First-principles data

Sc2C (space group R-3m) by MS-B86bl => cell volume per atom 18.1 A^3/atom
ScIn2GaN4 (space group P3m1) by rev-vdW-DF2 (remark: doubtful: it includes the strain energy of another functional's geometry) => E_form -0.58 eV atom⁻¹
CuInSiS4 (space group I-4) by TASK => calculated minimum vertical band gap 2.388 eV
Cd5S4Se (space group I-4) by DSH => calculated minimum vertical band gap 2.444 eV